DFT results

- rhombohedral Ca2LaN2 (calcium lanthanum nitride) (R-3m, rhombohedral), (11-20)-oriented surface, thickness t = 5.5 Å: DFT-PBEsol surface energy γ 1.1 J m-2
- trigonal SrLaCu2Sb2 (strontium lanthanum copper antimonide) (P-3m1, trigonal), (11-20)-oriented surface, thickness t = 8.8 Å: DFT-PBEsol surface energy γ 1.0 J m-2
- orthorhombic Mo-Ni compound MoNi3 (Pmmn, orthorhombic), (001)-oriented surface, thickness t = 8.8 Å: PET-OMat-S (machine-learned potential) surface energy γ 2.7 J m-2
- orthorhombic GaAlNP (Pmc21, orthorhombic), (110)-oriented surface, thickness t = 9.1 Å: DFT-r2SCAN surface energy γ 0.8 J m-2
- tetragonal BaIr2As2 (barium iridium arsenide) (I4/mmm, tetragonal), (100)-oriented surface, thickness t = 4.0 Å: r²SCAN+rVV10+SOC (remark: doubtful: it includes the strain energy of another functional's geometry) surface energy γ 1.1 J m-2
- cubic Cs2AgIrCl6 (cesium silver iridium chloride) (Fm-3m, cubic), (110)-oriented surface, thickness t = 14.2 Å: DFT-r2SCAN surface energy γ 0.3 J m-2
- rhombohedral Ba-Cu-Zn compound Ba2CuZn (R3m, rhombohedral), (11-20)-oriented surface, thickness t = 6.7 Å: MACE-MPA-0 (machine-learned potential) surface energy γ 0.4 J m-2
- tetragonal SrCaTi2O6 (strontium calcium titanium oxide) (I-42m, tetragonal), (100)-oriented surface, thickness t = 5.4 Å: rigid-ion Morse (force field) surface energy γ 1.3 J m-2
- monoclinic Ga4P3Sb (Cm, monoclinic), (010)-oriented surface, thickness t = 7.9 Å: r²SCAN+D3(BJ)+SOC (remark: doubtful: it includes the strain energy of another functional's geometry) surface energy γ 0.9 J m-2
- tetragonal Pd-Cu-Zn compound PdCu4Zn5 (P4/mmm, tetragonal), (110)-oriented surface, thickness t = 4.2 Å: DFT-r2SCAN (remark: doubtful: the cells may differ in a second way, such as a distortion that only some of them made, so their differences needn't come from the stated change) surface energy γ 1.3 J m-2
- monoclinic Y-Co-Pd compound Y4CoPd (C2/c, monoclinic), (110)-oriented surface, thickness t = 12.7 Å: DFT-r2SCAN surface energy γ 0.9 J m-2
- tetragonal Y-Pt-In compound Y2Pt2In (P4/mbm, tetragonal), (100)-oriented surface, thickness t = 3.8 Å: r²SCAN+SOC surface energy γ 1.4 J m-2